First-principles data

Task: estimate the r²SCAN molecular dynamics result for the recoil ejection of O from the surface of bare α-Al2O3(1-102) (T = 0 K, cell area A = 1.22 nm², E_recoil = 11.69 eV, outward and ⊥ surface, outermost O bound to 3 substrate Al atoms, single trajectory).
Answer: restoring force F acting on the recoiling O atom at 58.03 fs 0.51 eV/Å and restoring force F acting on the recoiling O atom at 73.91 fs 0.28 eV/Å